LiGaGeSiN4 (Pc), (110) surface
functional: r2SCAN
remark: may be polar
surface energy γ: 1.95 J m-2

MnGaAlS<sub>4</sub> (P3m1, no. 156)
functional: HSE06
computed E<sub>g</sub> (direct): 2.04 eV

CoMn2S3 (Cmc21)
functional: r²SCAN+rVV10
computed E<sub>gap</sub>: 0.89 eV

Cu<sub>2</sub>Hg<sub>2</sub>SnSe<sub>5</sub> (C222<sub>1</sub>, no. 20)
functional: r²SCAN+rVV10
mass per unit volume: 6.87 g cm⁻³
E<sub>compound</sub> − E<sub>competing</sub> phases: 16 meV per atom
cohesive energy: 2.97 eV atom⁻¹
D(E<sub>F</sub>): 0.01 per eV per atom